Task: estimate the DFT-r2SCAN result for GaN (P63mc) at a doping level of 2.7×10²¹ cm⁻³ (6.25% substitution of Ga by Si) (periodic array of neutral dopants, at the undoped r2SCAN lattice, site symmetry 3m) (remark: not checked against measurements).
Answer: interatomic distance from Si averaged over its first nearest neighbors (1NN) 1.788 Å, shortest nearest-neighbour bond length at the silicon atom 1.783 Å, longest Si nearest-neighbor bond length 1.790 Å, displacement Δr of Si relative to the host lattice site 0.00 Å and mean NN distance dNN of the replaced atom (undoped host) 1.948 Å

Q: What does DFT-r2SCAN give for InAs (F-43m) with Si on 6.25% of the In sites (1.1×10²¹ cm⁻³) (periodic array of neutral dopants, at the undoped r2SCAN+rVV10 lattice, site symmetry -43m) (remark: not checked against measurements)?
A: The interatomic distance from Si averaged over its first nearest neighbors (1NN) is 2.422 Å, the displacement Δr of Si relative to the host lattice site is 0.00 Å and the mean NN distance dNN of the replaced atom (undoped host) is 2.634 Å.

Task: estimate the DFT-r2SCAN result for InGaZnO4:Si (R3m, 25% substitution on the Ga site, [Si] = 3.1×10²¹ cm⁻³) (crystal with Ga and Zn in separate layers, periodic array of neutral dopants, at the undoped r2SCAN lattice, site symmetry 3m) (remark: not checked against measurements).
Answer: interatomic distance from Si averaged over its first nearest neighbors (1NN) 1.760 Å, shortest nearest-neighbour bond length at the silicon atom 1.708 Å, longest Si nearest-neighbor bond length 1.856 Å, displacement Δr of Si relative to the host lattice site 0.02 Å and mean NN distance dNN of the replaced atom (undoped host) 1.932 Å